{"formula": "free-standing (100) slab of polar orthorhombic (Pca21) Hf0.5Zr0.5O2 with 6 cation layers", "case": "polar axis c, Hf and Zr in alternate planes, 1×2 cell, bare, doped with 2 Lu for Hf and 1 O vacancy per 51 Å² cell, dopants in the middle layers", "xc": "one-shot HSE06 on r2SCAN+rVV10 orbitals and geometries", "remark": "not checked against measurements; includes a rearrangement of a face", "E_sol(Lu), bixbyite Lu2O3 consumed, monoclinic HfO2 released [eV per Lu]": 0.506}